First-principles data

## monoclinic zirconium oxide, complex formed by a C-on-O substitution and a Sr-on-Zr substitution (C_O–Sr_Zr)
hybrid DFT (HSE06) results
remark: shallow levels aren't counted
lowest stable charge: -4 e

## 4H-carborundum (space group P63mc, hexagonal), complex formed by antisite Si on the C sublattice and a missing C atom (Si_C–v_C)
hybrid DFT (HSE06) results
remark: Si_C–v_C(-2) can rearrange into a lower defect; Si_C–v_C can rearrange into a lower defect; shallow levels aren't counted
lowest stable charge: -2 e